Simulation summary

## InGeI3 (#63), (110) surface, slab thickness = 8.3 Å
vdW-DF3-opt1 results
ionization potential: 5.8 eV

## TeSe2 (#166), 2D form, 2L
rev-vdW-DF2 results
remark: doubtful: the reference from which the result counts may be unsound
ionization potential: 5.7 eV

## laurionite-type HPbOI, (010) surface, slab thickness = 4.2 Å
DFT-HSE06 results
ionization potential: 5.9 eV

## YFBr2 (#71), 2D form, 4L
HSEsol results
ionization potential: 8.3 eV

## ZnSn4MgO6 (#8), 2D form, 2L
HISS results
remark: doubtful
ionization potential: 5.4 eV

## Bi2Sb4S4Te5 (#8), 2D form, 1L
r2SCAN+D3(BJ) results
ionization potential: 5.3 eV

## ReZrS4 (#12), 2D form, 2L
r2SCAN+rVV10 results
ionization potential: 5.9 eV

## Tl2BeSiTe4, thin film exposing the (100) face, thickness ≈ 8 Å, indices referred to the ordered cell, Se substituted for the outermost Te
HISS results
ionization potential: 6.4 eV

## Cd4NaP3 (#166), (11-20) surface, slab thickness = 4.3 Å
TM results
ionization potential: 3.6 eV

## B2CS (I-42d), (110) surface, 7.3 Å film
r2SCAN+rVV10 results
ionization potential: 5.2 eV

## InSc2Y3N6 (#65), (010) surface, slab thickness = 7.1 Å
GAM results
ionization potential: 3.3 eV

## ZnNaKSe2, thin film exposing the (001) face, thickness ≈ 8 Å, indices referred to the ordered cell, Te substituted for the outermost Se
DFT-r2SCAN results
ionization potential: 4.9 eV

## InHBr (#12), (001) surface, slab thickness = 17.9 Å
HSE03 results
ionization potential: 5.4 eV

## CaOBr, point defect Te_{Br} in a sheet, site fraction 1/8
HISS results
remark: doubtful
ionization potential: 7.0 eV

## HfSSe (#12), 2D form, 3L
mTASK results
ionization potential: 6.2 eV

## ZrNiCuAl (F-43m), (110) surface, 4.3 Å film
DFT-PBEsol results
ionization potential: 4.1 eV